Calculations on an O atom (bonded to 2 Ge of the surface) of reacted N2O (split into N2 (with no bond to the surface) and O (on Ge)) on germanium (100) surface (2×1) whose dimers each carry one hydrogen atom and one OH group, with all the groups on the same side of the row (at a coverage of 0.78/nm²) with HSE06 ΔSCF on r2SCAN+rVV10 geometries (remark: not checked against measurements; other products may be lower) yield an O 1s BE shift (reference: O attached to N in N2O vapor) of -6.85 eV.